Calculated properties

Ge7Si (P3m1) by SCAN => theoretical smallest valence-to-conduction band gap at the same k-point 0.230 eV
Pb2HfZrO6 (P4/mmm) by DFT (LDA) (remark: doubtful: it includes the strain energy of another functional's geometry) => formation energy -2.83 eV per atom
rhombohedral Mo₂WNb₂ (R3̄m, rhombohedral) by DFT (LDA) => D(E) averaged from about 0.2 eV below to about 0.2 eV above E_F 0.539 states/eV per atom
TiMg (Pm-3m) by DFT-PBEsol => D(E) averaged from about 0.2 eV below to about 0.2 eV above E_F 0.841 states/eV per atom, average v_F 2.055 10⁵ m/s, Hill shear modulus 33.97 GPa, polycrystalline Young's modulus (Hill) 88.54 GPa, single-crystal elastic constant C11 85.73 GPa, single-crystal elastic constant C12 69.58 GPa
trigonal Ca₂PF (P3̄m1, trigonal) by DFT-PBE => electron band mass 0.26 mₑ
monoclinic ordered W₀.₂₅Mo₀.₇₅ (P2/m, monoclinic), under biaxial strain of -0.75% in the (001) plane by DFT-PBE => D(E) averaged from about 0.2 eV below to about 0.2 eV above E_F 0.587 states/eV per atom
cubic BTO (Pm3̄m, cubic), lattice fixed to that of SrTiO₃ by hybrid DFT (HSE06) => theoretical smallest valence-to-conduction band gap at the same k-point 3.399 eV; vs measured: unstrained BaTiO3 (Pm-3m): band gap 3.41 eV (thermal gap from high-temperature equilibrium conductivity (above 600 C), conductivity minimum vs PO2)
monoclinic ordered HgSe₀.₄Te₀.₆ (C2, monoclinic), +3% equibiaxial strain in (001), other strain components zero by DFT-PBE => E_strained − E_unstrained 14.76 meV per atom, average in-plane stress (tensile positive) 2.145 GPa
CsScMo2O8 (P-3m1), -1% uniaxial strain along [1-100] by CHGNet 0.3.0 (machine-learned potential) => cell volume per atom 21.2 A^3/atom
trigonal V₅In₃O₁₄ (P31m, trigonal) by PBE+U => cell volume per atom 16.4 A^3/atom
orthorhombic Ag₂Ni (Immm, orthorhombic) by DFT (r2SCAN) => average v_F 5.126 10⁵ m/s
trigonal SnVTi₂Se₈ (P3̄m1, trigonal), under biaxial strain of -3.6% in the (0001) plane by DFT (r2SCAN) => D(E) averaged from about 0.4 eV below to about 0.4 eV above E_F 0.329 states/eV per atom, near-E_F spin polarization 34.80 %, highest spin magnetic moment among all atomic sites 1.291 μB